Simulation summary

According to r²SCAN, the bound C–vacancy pair, with the vacancy on the Mo site, in cubic Mo3Al (Pm-3n) (4 Mo and 2 Al around the carbon atom) has a shortest C-Mo interatomic distance of 2.06 Å, a shortest C-Al interatomic distance of 2.23 Å and a distance from C to the nearest ideal Mo lattice site (vacant) of 1.11 Å.
At the LAK on r²SCAN geometries level, a Ga atom (bonded to 4 O at 1.83 to 1.95 Å) in amorphous multicomponent oxide with In, Ga and Zn cations in a mole ratio of 2:3:1 (pristine, quenched model 6) (remark: such values missed their lab check; a learned potential made the glass) shows a ⁷¹Ga quadrupole coupling C_Q (eQV_zz/h) of 20.6 MHz.
At the r²SCAN on HSE06 geometries level, the Al-Al pair (Al_In–Al_In) in bixbyite In2O3 (charge +1, spin 1/2, on the In site with 6 O at a mean 2.18 Å and the In site with 6 O at a mean 2.19 Å, about C1 symmetry, nucleus: In with 6 O at 2.13 to 2.25 Å, 3.88 Å from the atom with the most spin) shows an indium-115 quadrupole coupling constant eQV_zz/h of -88.7 MHz and an atomic spin population (Voronoi partitioning) of 0.000 electrons.
At the harmonic transition-state theory on rev-vdW-DF2 level, the reaction Ni(CO)4* → Ni(CO)3* + CO* on Ni-terminated δ-Ni2Si(100) (axes b < a < c) precovered with 4.8 I per nm² (1.05 nm² cell) (remark: this method missed its lab check on clean surfaces' barriers; the layer rearranges into a higher form than its reference, and a lower one may exist; it may split as it lands; the saddle has no imaginary mode on a rigid slab; may be too fast, as any rise to the separated fragments isn't counted) shows a base-10 logarithm of the forward reaction rate constant in s⁻¹ at 200 °C of 12.0, a base-10 logarithm of the forward reaction rate constant in s⁻¹ at 300 °C of 12.1 and a base-10 logarithm of the forward reaction rate constant in s⁻¹ at 400 °C of 12.2.
At the HSE06 level, the carbon interstitial (C_i) in the vicinity of the SiO2–4H-SiC(1-100) interface (1.1 Å into the amorphous SiO2 from interface 1, bonded to 1 C + 1 O at charge +2, bonded to 1 O + 2 Si at charge -2, Fermi level at the VBM of 4H-SiC, against graphite) (remark: one site in one model; includes a wider rearrangement of the stack; its rebonding leaves an atom further out short of a bond; the defect moves or rebonds away from this site; its depth differs with its charge; not checked against measurements) shows a formation energy of the defect with charge q = +1 of 2.32 eV.
At the r²SCAN level, an O atom (bonded to 1 In, 1 Ga and 1 Zn; 3.35 Å from the defect) at an O vacancy holding one H (charge +1; as H on metal; the missing O was bonded to 2 In, 1 Ga and 1 Zn; nearest metals Ga at 1.9 Å, In at 2.3 Å, Zn at 2.5 Å, In at 2.7 Å and In at 3.9 Å) in amorphous multicomponent oxide with In, Ga and Zn cations in a mole ratio of 4:1:1 (remark: such values missed their lab check; a learned potential made the glass) shows a ¹⁷O quadrupolar coupling constant C_Q of 5.83 MHz and a quadrupolar asymmetry parameter ηQ of 0.35.
According to HISS, S on O's site next to a vacancy of O in monoclinic HfO2 (P21/c) (on the O site with 3 Hf neighbours at a mean 2.08 Å and the O site with 3 Hf neighbours at a mean 2.08 Å, net spin 0 μB at charge +2 and 1 μB at charge +1, in a metastable form at charge +1) (remark: it has rearranged away from the named sites; such barriers missed their lab check, and real ones can be far lower) has a Marcus barrier for electron capture in charge state +2 of 0.03 eV.
According to r²SCAN, a periodically ordered alloy containing 1 B_Al per 2 Al lattice sites in AlN (P6_3mc) (AlBN2 on the wurtzite lattice, uncharged Cm cell, B filling entire (0001) planes, pure shear on (10-10) toward [-12-10], all other stresses held at zero) (remark: the cell distorts with no load, and only one orientation of that was followed; B has broken a bond, so the cell is no longer wurtzite) has a separation of the aluminum–nitrogen neighbours most extended by the load when sheared to 14% strain of 1.938 Å, a separation of the aluminum–nitrogen neighbours most extended by the load when sheared to 15.8% strain of 1.941 Å and a separation of the aluminum–nitrogen neighbours most extended by the load when sheared to 17.5% strain of 1.942 Å.